First-principles data

4H-SiC in P63mc, N on C's site next to P on C's site, in its lowest form at each charge; r²SCAN (remark: the pair may not be bound; not checked against measurements); lowest principal value of the elastic dipole (positive if it expands the crystal) (charge +2, Fermi level at the valence band top): 6.9 eV; middle principal value of the elastic dipole (positive if it expands the crystal) (charge +2, Fermi level at the valence band top): 16.3 eV; highest principal value of the elastic dipole (positive if it expands the crystal) (charge +2, Fermi level at the valence band top): 16.4 eV
alpha-Al2O3 in R-3c, Y on Al's site next to interstitial O, in its lowest form at each charge; HSE (remark: not checked against measurements); lowest principal value of the elastic dipole (positive if it expands the crystal) (charge 0): 26.3 eV; middle principal value of the elastic dipole (positive if it expands the crystal) (charge 0): 31.9 eV; highest principal value of the elastic dipole (positive if it expands the crystal) (charge 0): 53.4 eV
cubic Y2O3 in Ia-3, Ca on Y's site next to Hf on Y's site, in its lowest form at each charge; HSE (remark: not checked against measurements); lowest principal value of the elastic dipole (positive if it expands the crystal) (charge 0): -6.9 eV; middle principal value of the elastic dipole (positive if it expands the crystal) (charge 0): -5.3 eV; highest principal value of the elastic dipole (positive if it expands the crystal) (charge 0): -3.6 eV
BN (boron nitride) in F-43m, S substituting for N neighboring C substituting for N, most stable geometry for each charge state; DD-r2SCAN (remark: not checked against measurements); lowest principal value of the elastic dipole (positive if it expands the crystal) (charge +1, Fermi level at the valence band top): 21.6 eV; middle principal value of the elastic dipole (positive if it expands the crystal) (charge +1, Fermi level at the valence band top): 30.8 eV; highest principal value of the elastic dipole (positive if it expands the crystal) (charge +1, Fermi level at the valence band top): 32.3 eV
α-gallium nitride, Mg substituting for Ga neighboring Mg substituting for Ga, most stable geometry for each charge state; HSEsol (remark: the pair may not be bound; not checked against measurements); lowest principal value of the elastic dipole (positive if it expands the crystal) (charge -2, Fermi level at the valence band top): 7.7 eV; middle principal value of the elastic dipole (positive if it expands the crystal) (charge -2, Fermi level at the valence band top): 7.9 eV; highest principal value of the elastic dipole (positive if it expands the crystal) (charge -2, Fermi level at the valence band top): 10.6 eV
beta-gallium oxide, Li interstitial neighboring Be substituting for Ga, most stable geometry for each charge state; HSE (remark: the supercell may bias an open shell's anisotropy; not checked against measurements); lowest principal value of the elastic dipole (positive if it expands the crystal) (charge +1, Fermi level at the valence band top): -7.4 eV; middle principal value of the elastic dipole (positive if it expands the crystal) (charge +1, Fermi level at the valence band top): 2.5 eV; highest principal value of the elastic dipole (positive if it expands the crystal) (charge +1, Fermi level at the valence band top): 8.1 eV
c-silicon, substitutional Se neighboring substitutional Pt, most stable geometry for each charge state; HSE; lowest principal value of the elastic dipole (positive if it expands the crystal) (charge +2, Fermi level at the valence band top): -4.3 eV; middle principal value of the elastic dipole (positive if it expands the crystal) (charge +2, Fermi level at the valence band top): -4.3 eV; highest principal value of the elastic dipole (positive if it expands the crystal) (charge +2, Fermi level at the valence band top): 13.4 eV
rock-salt zirconium nitride in Fm-3m, Zr vacancy defect neighboring Ni substituting for Zr, in the energetically most favorable arrangement on its migration route; r²SCAN (remark: a rival form or path lies close; not checked against measurements); lowest principal value of the elastic dipole (positive if it expands the crystal): -11.2 eV; middle principal value of the elastic dipole (positive if it expands the crystal): -5.5 eV; highest principal value of the elastic dipole (positive if it expands the crystal): -2.0 eV
ZB indium phosphide, Cr substituting for In, most stable geometry for each charge state; DD-r2SCAN; lowest principal value of the elastic dipole (positive if it expands the crystal) (charge -1, Fermi level at the valence band top): -6.4 eV; middle principal value of the elastic dipole (positive if it expands the crystal) (charge -1, Fermi level at the valence band top): -2.2 eV; highest principal value of the elastic dipole (positive if it expands the crystal) (charge -1, Fermi level at the valence band top): -2.2 eV
HfZrO4 (HZO) in Pc, Ta substituting for Hf neighboring Mg substituting for Hf, alloy with ordered site occupancies, energetically preferred defect structure taken separately for each charge; r²SCAN (remark: not checked against measurements); lowest principal value of the elastic dipole (positive if it expands the crystal) (charge -1, Fermi level at the valence band top): -5.4 eV; middle principal value of the elastic dipole (positive if it expands the crystal) (charge -1, Fermi level at the valence band top): -1.1 eV; highest principal value of the elastic dipole (positive if it expands the crystal) (charge -1, Fermi level at the valence band top): -0.2 eV
wurtzite ZnO in P63mc, Al on Zn's site next to Cu on Zn's site, in its lowest form at each charge; HSEsol (remark: not checked against measurements); lowest principal value of the elastic dipole (positive if it expands the crystal) (charge 0): -3.0 eV; middle principal value of the elastic dipole (positive if it expands the crystal) (charge 0): -1.9 eV; highest principal value of the elastic dipole (positive if it expands the crystal) (charge 0): -1.0 eV
monoclinic HfO2 in P21/c, Sc on Hf's site next to a vacancy of O, in its lowest form at each charge; HSE (remark: not checked against measurements); lowest principal value of the elastic dipole (positive if it expands the crystal) (charge +1, Fermi level at the valence band top): -5.1 eV; middle principal value of the elastic dipole (positive if it expands the crystal) (charge +1, Fermi level at the valence band top): -0.2 eV; highest principal value of the elastic dipole (positive if it expands the crystal) (charge +1, Fermi level at the valence band top): 2.3 eV
c-boron arsenide, Sc substituting for B, most stable geometry for each charge state; r²SCAN (remark: not checked against measurements); lowest principal value of the elastic dipole (positive if it expands the crystal) (charge 0): 1.1 eV; middle principal value of the elastic dipole (positive if it expands the crystal) (charge 0): 24.2 eV; highest principal value of the elastic dipole (positive if it expands the crystal) (charge 0): 24.2 eV
diamond-cubic germanium, vacancy neighboring substitutional Ga, most stable geometry for each charge state; r²SCAN (remark: the spin is unsure); lowest principal value of the elastic dipole (positive if it expands the crystal) (charge -1, Fermi level at the valence band top): -8.1 eV; middle principal value of the elastic dipole (positive if it expands the crystal) (charge -1, Fermi level at the valence band top): -4.5 eV; highest principal value of the elastic dipole (positive if it expands the crystal) (charge -1, Fermi level at the valence band top): -4.5 eV
zinc-blende gallium arsenide in F-43m, Pt interstitial, in the energetically most favorable arrangement on its migration route; GGA-PBEsol (remark: the same calculation in r2SCAN missed its lab check); lowest principal value of the elastic dipole (positive if it expands the crystal) (charge 0): 7.2 eV; middle principal value of the elastic dipole (positive if it expands the crystal) (charge 0): 7.2 eV; highest principal value of the elastic dipole (positive if it expands the crystal) (charge 0): 7.5 eV
quartz (silica) in P3221, Sn substituting for Si neighboring N substituting for O, most stable geometry for each charge state; DD-r2SCAN (remark: the supercell may bias an open shell's anisotropy; not checked against measurements); lowest principal value of the elastic dipole (positive if it expands the crystal) (charge 0): 0.0 eV; middle principal value of the elastic dipole (positive if it expands the crystal) (charge 0): 3.7 eV; highest principal value of the elastic dipole (positive if it expands the crystal) (charge 0): 7.6 eV